[r2SCAN+U] Au₂RuMoO₆ in P3, no. 143: formation energy = -1.04 eV/atom
[r²SCAN] CuSc₃O₅ in P1̄, no. 2: formation energy = -3.22 eV/atom
[r²SCAN] YFe2SiC in Cmcm: formation energy = -0.45 eV/atom
[r²SCAN] V₂Ni in P4/nmm, no. 129: formation energy = -0.13 eV/atom
[r2SCAN+rVV10] Cs12Pb12B12Se37 in P1: formation energy = -0.72 eV/atom
[r²SCAN] K₂CrMnH₇ in Pca2₁, no. 29: formation energy = -0.18 eV/atom
[r²SCAN] Sr₂AlAsO₆ in Fm3̄m, no. 225: formation energy = -2.69 eV/atom
[r2SCAN+rVV10] Au₄S in R3̄m, no. 166: formation energy = 0.04 eV/atom
[r²SCAN] Mg₃IrO₆ in Ia3̄, no. 206: formation energy = -2.06 eV/atom
[r²SCAN] V₃FeNi₂Si₃ in Amm2, no. 38: formation energy = -0.53 eV/atom
[r²SCAN] Ga₄Si in C2/m, no. 12: formation energy = 0.07 eV/atom
[r²SCAN] Zr2SiN4 in Fddd: formation energy = -1.54 eV/atom
[r²SCAN] HfSn₃ in Cmmm, no. 65: formation energy = -0.14 eV/atom
[r2SCAN+rVV10] Y₂RuO₇ in C2/m, no. 12: formation energy = -2.26 eV/atom
[r²SCAN] Ca₃Sb in Cmcm, no. 63: formation energy = -0.79 eV/atom
[r²SCAN] Cu₅RuO₄ in P2₁/m, no. 11: formation energy = -0.61 eV/atom